PBE+D3(BJ) gives trigonal S (space group P3221, trigonal) (remark: doubtful) a lattice constant a of 4.269 Å. GGA-PBE gives rhombohedral Co3NiSi4 (space group R3, rhombohedral) (-3% biaxial strain parallel to (0001)) a lattice constant a of 6.089 Å, a cell parameter along the c axis of 7.926 Å, a crystal density of 6.810 g/cm³, an avg. NN distance rNN of 2.289 Å, a shortest center-to-vertex distance in the Ni coordination polyhedron of 2.301 Å and a longest Ni bond length in the first coordination shell of 2.717 Å. GGA-PBEsol gives tetragonal Cs6CoZnCl10 (space group I-42m, tetragonal) a lattice constant a of 9.131 Å, a cell parameter along the c axis of 14.29 Å, a crystal density of 3.557 g/cm³ and an avg. NN distance rNN of 2.770 Å. GGA-PBEsol gives AlSbP2Cl2 (space group P2/m) a lattice constant a of 4.832 Å, a lattice constant b of 3.894 Å, a cell parameter along the c axis of 7.129 Å, a crystal density of 3.557 g/cm³, an avg. NN distance rNN of 2.378 Å and a conventional-cell β of 101.4 °.